Computed values

Ti3Co2Au3 (space group P-62m) (+2.25% shear strain between [11-20] and [0001]) was studied in DFT-r2SCAN, where its mean nearest-neighbour distance equals 2.564 Å, its shortest Ti–neighbor distance in the first coordination shell equals 2.497 Å and its longest Ti–X distance (X = first-shell neighbor) equals 2.952 Å.

Within DFT-r2SCAN, CuCo5 (space group Cmmm) (+2.25% biaxial strain in the (100) plane, other dimensions held) is found to have a mean nearest-neighbour distance of 2.472 Å, a shortest Co–neighbor distance in the first coordination shell of 2.436 Å and a longest Co–X distance (X = first-shell neighbor) of 2.584 Å.

hafnium silicon telluride (space group No. 129) (constrained to the HfSiSe lattice) was studied in DFT-PBEsol, where its mean nearest-neighbour distance equals 2.668 Å and its average distance from the Te site to its 4 nearest neighbors equals 2.781 Å.

Within DFT-PBEsol, Co1 Pd1 Pt2 (space group No. 123) (90° spiral magnetic order) is found to have a mean nearest-neighbour distance of 2.622 Å.

Within r2SCAN+D3(BJ), Pt3PdSe8 (space group R-3m) (+5.4% shear strain between [11-20] and [0001]) is found to have a mean nearest-neighbour distance of 2.505 Å, a shortest Pt–neighbor distance in the first coordination shell of 2.504 Å and a longest Pt–X distance (X = first-shell neighbor) of 2.508 Å.

Within DFT-r2SCAN, VRu3 (space group P63/mmc) (+1.8% shear strain between [0001] and [11-20]) is found to have a mean nearest-neighbour distance of 2.591 Å, a shortest Ru–neighbor distance in the first coordination shell of 2.584 Å and a longest Ru–X distance (X = first-shell neighbor) of 2.756 Å.

Nb5Ir7 (space group Pmm2) (+3.6% biaxial strain in the (001) plane, other dimensions held) was studied in DFT-r2SCAN, where its mean nearest-neighbour distance equals 2.755 Å, its shortest Ir–neighbor distance in the first coordination shell equals 2.685 Å and its longest Ir–X distance (X = first-shell neighbor) equals 3.047 Å.

PbS2 (space group P4/nmm) (on the lattice of NpS2) was studied in DFT-PBEsol, where its mean nearest-neighbour distance equals 2.673 Å and its average distance from the Pb site to its 9 nearest neighbors equals 2.830 Å.